First-principles data

Q: What does HSE06 on r²SCAN geometries give for an O atom (bonded to 1 Ga and 2 Zn; 3.97 Å from the defect) at interstitial H (charge -1; as a hydroxyl; nearest metals Ga at 2.4 Å, Zn at 2.7 Å, In at 2.7 Å, In at 2.9 Å and Ga at 2.9 Å) in low-density a-InGaZnO4 (ρ = 4.75 g/cm³) (remark: such values missed their lab check; a learned potential made the glass; it may ionize in a larger cell; metals trap two of the electrons, and in HSE06 such forms are almost never as stable as charge +1)?
A: The ¹⁷O quadrupolar coupling constant C_Q is 5.53 MHz.